Simulation summary

harmonic transition-state theory on RPBE//rev-vdW-DF2 gives the reaction Ru(dmpd)2* + O* → Ru(dmpd)* + CH3C(CH2)CHC(CH3)CH2O* on Ru(10-11) (dmpd: 2,4-dimethylpentadienyl) (remark: the path may rise further; a lower path, on which other bonds change too, may exist; only an estimate, as no saddle converged) a log10 k_fwd (s⁻¹ per site, unit coverages) at 200 °C of 4.3, a log10 k_fwd (s⁻¹ per site, unit coverages) at 300 °C of 5.8, a log10 k_fwd (s⁻¹ per site, unit coverages) at 400 °C of 6.8 and a log10 of the reverse rate coefficient in s⁻¹ per surface site at 300 °C, for unit coverages of the reacting species of -9.4.

harmonic transition-state theory on optB88-vdW//rev-vdW-DF2 predicts that the dissociation of adsorbed H2O into adsorbed OH and H on Mo(110) at an EtCp precoverage of 2.3 nm⁻² (1.75 nm² cell) (remark: the same calculation in rev-vdW-DF2 missed its lab check on clean surfaces' barriers) has a log10 of the forward rate coefficient in s⁻¹ at 200 °C of 11.7, a log10 of the forward rate coefficient in s⁻¹ at 300 °C of 11.9, a log10 of the forward rate coefficient in s⁻¹ at 400 °C of 12.1 and a log10 of the reverse rate coefficient in s⁻¹ per surface site at 300 °C, for unit coverages of the reacting species of -2.1.